formula; symmetry; method; result
NbMnFeGa; #215; MACE-MPA-0 (machine-learned potential); B0 184 GPa
CTi2; P-3m1; PBEsol+DMFT; "long-time d-shell moment in the paramagnet (maximum over sites) 0.108 Bohr magnetons; instantaneous d-shell moment (maximum over sites) 1.561 Bohr magnetons; quasiparticle mass renormalization 1.135"
FeB2; P6/mmm; WC; "electronic DOS in a window of about ±0.2 eV centered on the Fermi energy 0.641 states/eV per atom; mean carrier speed at the Fermi energy 3.378 10⁵ m/s; spin polarization P close to the Fermi level -48.65 %; highest spin moment of any atom 0.683 Bohr magnetons"
Pb5S2SeTe2; #107; LAK; formation energy -0.61 eV per atom